Crystal; Space group; Theory; Calculated smallest direct gap [eV]
Ga3Al2P2Sb3; Cm; HSE; 1.345
CaBiS2Br; C2/m; GGA-PBEsol; 2.178